Computed values

Within PBE0-D3(BJ)//ωB97X-D3(BJ), the ionizing collision of an electron with a free SiF$_2$I$_2$ molecule producing SiF$_2$I + I⁺ + 2e (remark: not checked against measurements) is found to have a thermochemical threshold at 0 K of 13.50 eV.
Within ωB97M(2)//PBE0-D3(BJ), the gas-phase reaction LaCl2(OSiMe3) → LaCl2 + OSiMe3 (remark: not checked against measurements) is found to have a bond dissociation enthalpy at 298 K of 562.5 kJ mol⁻¹.